First-principles data

| Formula | Theory | Remark | Result |
|---|---|---|---|
| gas-phase reaction [W(OH)5]2 → 2 W(OH)5 | a collision-limit estimate on ωB97M(2)//PBE0-D3(BJ) | not checked against measurements; a ground state's spin is unsure | log10 of the upper-bound first-order rate constant (s⁻¹) in the high-pressure limit at 200 °C 7.6; log10 of the upper-bound first-order rate constant (s⁻¹) in the high-pressure limit at 300 °C 9.9; log10 of the upper-bound first-order rate constant (s⁻¹) in the high-pressure limit at 400 °C 11.4 |
| gas-phase reaction BCl2(SH) → BCl2 + SH | a collision-limit estimate on PBE0-D3(BJ) | not checked against measurements | log10 of the upper-bound first-order rate constant (s⁻¹) in the high-pressure limit at 200 °C -29.7; log10 of the upper-bound first-order rate constant (s⁻¹) in the high-pressure limit at 300 °C -21.4; log10 of the upper-bound first-order rate constant (s⁻¹) in the high-pressure limit at 400 °C -15.6 |
| gas-phase reaction [InMe2(OAc)]2 → 2 InMe2(OAc) | a collision-limit estimate on r2SCAN-D4//PBE0-D3(BJ) | not checked against measurements | log10 of the upper-bound first-order rate constant (s⁻¹) in the high-pressure limit at 200 °C 10.7; log10 of the upper-bound first-order rate constant (s⁻¹) in the high-pressure limit at 300 °C 12.4 |
| gas-phase reaction [AlMe2(SH)]2 → 2 AlMe2(SH) | a collision-limit estimate on CCSD(T)//PBE0-D3(BJ) | not checked against measurements | log10 of the upper-bound first-order rate constant (s⁻¹) in the high-pressure limit at 200 °C 3.5; log10 of the upper-bound first-order rate constant (s⁻¹) in the high-pressure limit at 300 °C 6.3; log10 of the upper-bound first-order rate constant (s⁻¹) in the high-pressure limit at 400 °C 8.3 |
| the gas-phase reaction [Zr(OH)4]2 → 2 Zr(OH)4 | a collision-limit estimate on PBE0-D3(BJ) | not checked against measurements | log10 of the upper-bound first-order rate constant (s⁻¹) in the high-pressure limit at 200 °C 7.8; log10 of the upper-bound first-order rate constant (s⁻¹) in the high-pressure limit at 300 °C 10.2; log10 of the upper-bound first-order rate constant (s⁻¹) in the high-pressure limit at 400 °C 11.9 |
| gas-phase reaction MoCl(OiPr)4 → MoCl(OiPr)3 + OiPr | a collision-limit estimate on ωB97M-V//PBE0-D3(BJ) | not checked against measurements | log10 of the upper-bound first-order rate constant (s⁻¹) in the high-pressure limit at 200 °C -9.5; log10 of the upper-bound first-order rate constant (s⁻¹) in the high-pressure limit at 300 °C -4.3; log10 of the upper-bound first-order rate constant (s⁻¹) in the high-pressure limit at 400 °C -0.7 |
| gas-phase reaction TaHCl4 → TaHCl3 + Cl | a collision-limit estimate on ωB97M-V//PBE0-D3(BJ) | not checked against measurements | log10 of the upper-bound first-order rate constant (s⁻¹) in the high-pressure limit at 200 °C -23.9; log10 of the upper-bound first-order rate constant (s⁻¹) in the high-pressure limit at 300 °C -16.7; log10 of the upper-bound first-order rate constant (s⁻¹) in the high-pressure limit at 400 °C -11.6 |
| the gas-phase reaction [AlH2(NH2)]2 → 2 AlH2(NH2) | a collision-limit estimate on r2SCAN-D4//PBE0-D3(BJ) | not checked against measurements | log10 of the upper-bound first-order rate constant (s⁻¹) in the high-pressure limit at 200 °C -7.3; log10 of the upper-bound first-order rate constant (s⁻¹) in the high-pressure limit at 300 °C -2.6; log10 of the upper-bound first-order rate constant (s⁻¹) in the high-pressure limit at 400 °C 0.6 |
| the gas-phase reaction ZrCl2(NH2)2 → ZrCl(NH2)2 + Cl | a collision-limit estimate on PBE0-D3(BJ) | not checked against measurements | log10 of the upper-bound first-order rate constant (s⁻¹) in the high-pressure limit at 200 °C -37.4; log10 of the upper-bound first-order rate constant (s⁻¹) in the high-pressure limit at 300 °C -28.0; log10 of the upper-bound first-order rate constant (s⁻¹) in the high-pressure limit at 400 °C -21.4 |
| gas-phase reaction SiCl3(NHMe) → SiCl3 + NHMe | a collision-limit estimate on ωB97M(2)//PBE0-D3(BJ) | not checked against measurements | log10 of the upper-bound first-order rate constant (s⁻¹) in the high-pressure limit at 200 °C -29.8; log10 of the upper-bound first-order rate constant (s⁻¹) in the high-pressure limit at 300 °C -21.3; log10 of the upper-bound first-order rate constant (s⁻¹) in the high-pressure limit at 400 °C -15.3 |
| the gas-phase reaction InCl(OiPr)2 → In(OiPr)2 + Cl | a collision-limit estimate on PBE0-D3(BJ) | not checked against measurements | log10 of the upper-bound first-order rate constant (s⁻¹) in the high-pressure limit at 200 °C -23.3; log10 of the upper-bound first-order rate constant (s⁻¹) in the high-pressure limit at 300 °C -16.2; log10 of the upper-bound first-order rate constant (s⁻¹) in the high-pressure limit at 400 °C -11.3 |
| gas-phase reaction ZnCl(OPh) → ZnCl + OPh | a collision-limit estimate on CCSD(T)//PBE0-D3(BJ) | not checked against measurements | log10 of the upper-bound first-order rate constant (s⁻¹) in the high-pressure limit at 200 °C -15.0; log10 of the upper-bound first-order rate constant (s⁻¹) in the high-pressure limit at 300 °C -9.2; log10 of the upper-bound first-order rate constant (s⁻¹) in the high-pressure limit at 400 °C -5.1 |